DFT results

Compound & Space group & Method & Result \\
\hline
C14H19N7 & P-1 & r2SCAN+rVV10 & electron mass (at 13° from c) 4.2 m_e; electron mass (at 13° from the normal to the bc plane) 8.6 m_e; electron mass (at 5° from the normal to the ac plane) 14 m_e \\
La5Cu4AuAl15 & I4mm & r²SCAN & states at Fermi level with spin-orbit coupling 0.26 per eV per atom \\
YPt3B & P2_1/m & r²SCAN & interband ε2 (3 eV) 16; interband ε2 (5 eV) 8.7 \\
Cr6FeRh5 & Immm & r²SCAN & magnetic moment 0.00 μB/atom \\
Ba3AsAt2 & C2/m & r2SCAN+rVV10 & formation energy -1.57 eV/atom \\
Li8Sb2S & Immm & r²SCAN & formation energy -0.90 eV/atom \\
TlCoZrSe3 & P21/m & r2SCAN+rVV10 & field gradient Vzz (Tl) 8.44 ×10²¹ V/m²; field gradient's asymmetry (Tl) 0.44; field gradient Vzz (Co) 2.62 ×10²¹ V/m²; field gradient's asymmetry (Co) 0.17; quadrupole coupling size (Co) 26.6 MHz; highest NQR line (Co) 5.68 MHz \\
SrIrAl & Pbcm & r²SCAN & volume 22.2 Å³/atom \\